Computed values

Holes in MgCdS2 (Cm) was studied in r²SCAN + spin-orbit coupling, where its thermopower at 300 K for a doping level of 1e+18 cm⁻³ equals 564 μV/K, its thermopower at 300 K for a doping level of 1e+19 cm⁻³ equals 368 μV/K, its thermopower at 300 K for a doping level of 1e+20 cm⁻³ equals 196 μV/K and its thermopower at 300 K for a doping level of 1e+21 cm⁻³ equals 93 μV/K.
IrAl3 (P6_3/mmc) was studied in r2SCAN meta-GGA, where its one-dimensional rms displacement of Ir atoms at 298 K equals 0.065 Å and its one-dimensional rms displacement of Al atoms at 298 K equals 0.083 Å.
Within HSE06 + spin-orbit coupling, electrons in SbB3O6 (C2) is found to have a thermopower at 300 K for a doping level of 1e+18 cm⁻³ of -485 μV/K, a thermopower at 300 K for a doping level of 1e+19 cm⁻³ of -290 μV/K, a thermopower at 300 K for a doping level of 1e+20 cm⁻³ of -118 μV/K and a thermopower at 300 K for a doping level of 1e+21 cm⁻³ of -30 μV/K.
Within r2SCAN meta-GGA, SrZrGeO5 (C2/c) is found to have a phonon free energy at 50 K of 65 meV per atom, a phonon free energy at 100 K of 63 meV per atom, a phonon free energy at 200 K of 53 meV per atom, a phonon free energy at 298 K of 35 meV per atom, a phonon free energy at 600 K of -57 meV per atom and a phonon free energy at 1000 K of -234 meV per atom.
Within r2SCAN meta-GGA, Na3ScF6 (P21/c) is found to have an ε∞ of 1.98, an optical refractive index of 1.41, a Δn of 0.008, a reflectivity below the band gap of 0.029, an electronic polarisability of 7.60 Å³ per formula unit and a highest polar LO phonon frequency of 590 1/cm. Experimentally, Na3ScF6 (P21/c) has a refractive index of 1.368 (β, at 589 nm, in the basal plane).
Ba2SnTe2S2 (P21/m) was studied in HSE06 + spin-orbit coupling, where its intrinsic electrical conductivity divided by the relaxation time at 600 K equals 1.3e-05 ×10¹⁸ per Ω m s and its intrinsic electrical conductivity divided by the relaxation time at 900 K equals 0.0016 ×10¹⁸ per Ω m s.
sulvanite Cu3VS4 (evaluated at temperature T = 600 K) was studied in r2SCAN meta-GGA, where its frequency ω at which the normalized cumulative κL reaches 50% equals 35 1/cm and its frequency ω at which the normalized cumulative κL reaches 90% equals 76 1/cm.
Ba3YSb3 (C2/c) was studied in r²SCAN and r²SCAN+rVV10, where its ε∞ equals 10.5, its ε_ion equals 9.31, its optical refractive index equals 3.25, its Δn equals 0.311, its reflectivity below the band gap equals 0.280 and its electronic polarisability equals 49.1 Å³ per formula unit.